## ordered Hg0.5Cd0.5Te0.5Se0.5 (space group R3m)
HSE06 with spin–orbit coupling results
average electron effective mass: 0.04 mₑ

## BeGaAlSe4 (space group I-4)
r2SCAN results
average electron effective mass: 0.48 mₑ

## KLaS2 (space group R-3m)
r2SCAN+rVV10 results
average electron effective mass: 0.69 mₑ

## Ca10(AsO4)6S (space group P-3)
r2SCAN results
average electron effective mass: 0.48 mₑ